Computed values

We ran r2SCAN+rVV10 on the removal of one surface atom as MoO2F2(g) on Mo(110)-(2×1)-O (0.5 ML, threefold hollow sites) after adsorption of 14.3 F atoms/nm² (1.12 nm² supercell) (remark: not checked against measurements; a rebuilt layer, which a real surface needn't reach; an upper bound) and found that its E_rem, lowest value among the sites found, any ligands sourced from the surface is 4.55 eV. We ran LDA on AbA/BcB/CaC-stacked 3-layer WS₂ (stacking sequence read from the bottom up, capital letters denote anions) (remark: not checked against measurements) and found that its van der Waals gap between the facing atomic planes of layers 1 and 2 from the bottom is 2.937 Å and its van der Waals gap between the facing atomic planes of layers 2 and 3 from the bottom is 2.937 Å. When the reaction CO2* → CO* + O* on Al-terminated γ-TiAl(110) is calculated with r2SCAN+rVV10//rev-vdW-DF2 (remark: not checked against measurements; the slab's lower magnetic state isn't used), the energy change of the surface reaction, each species adsorbed on its own is -1.78 eV. We ran PBEsol on polar orthorhombic (Pca21) ZrO₂ with Gd on 12.5% of the cation sites and Nb on 12.5% of the cation sites (zero stress, single Zr₂₄Gd₄Nb₄O₆₄ SQS, single domain, axis 1 ∥ long axis, axis 3 ∥ P (fluorite reference)) (remark: not checked against measurements; uncertain, as one strain is very soft) and found that its 33 component of the piezoelectric strain tensor d is -4.0 pm/V, its 31 component of the piezoelectric strain tensor d is -5.0 pm/V, its 32 component of the piezoelectric strain tensor d is -3.1 pm/V, its 15 component of the piezoelectric strain tensor d is -4.6 pm/V and its 24 component of the piezoelectric strain tensor d is 12.3 pm/V. We ran PBEsol on HSE06 geometries on F substituting for C (F_{C}) in 3C-carborundum (space group F-43m) (3C polytype, charge +2, spin 1/2, about C3v symmetry, nucleus: Si with 3 C at 1.81 to 1.82 Å, with the most spin, mean of 3 alike) (remark: probably depends on the cell's size) and found that its Voronoi spin population of the atom is 0.076 electrons. We ran one-shot HSE06 on r2SCAN+rVV10 orbitals and geometries on a slab model of the orthorhombic Pbcn ZrO₂ (011) surface (free-standing, 8 cation layers) (planes indexed using lattice constants 5.0, 5.6, 5.2 Å, after adsorption of 3 H₂O on each face of the 38 Å² cell) (remark: the same calculation in r2SCAN+rVV10 missed its lab check; the Pbcn crystal isn't quite a minimum) and found that its surface energy γ (mean of both faces, relative to the crystal and free H2O at 0 K) is -0.05 J m⁻². We ran HSE06 on r2SCAN+rVV10 geometries on Sr-doped polar orthorhombic HfO₂ (Pca2₁) with Sr on 3.12% of cation sites and charge-compensating vacancies on 1.56% of O sites ((111) layer under equibiaxial strain of +1%, one Hf₃₁SrO₆₃ special quasi-random cell, domain-wall-free polarization reversal through the tetragonal phase) (remark: not checked against measurements; the tetragonal structure is distorted) and found that its activation barrier for ferroelectric switching is 60.1 meV per formula unit. When an ordered monolayer of the silanetriol C8H20O3Si (O-H* + R-Si(OH)3 → O-Si(OH)2R* + H2O, R = octyl) on β-Si₃N₄(0001) surface with 6.0 OH/nm² and 6.0 NH/nm² (4 molecules per square nanometre, with 2 in the computational cell) is calculated with rev-vdW-DF2 (remark: this kind of calculation missed its lab check; such changes were mostly too negative; the silanes aren't cross-linked), the surface-dipole contribution to the work function change on coating (vacuum-level step, no band bending) is -1.54 eV.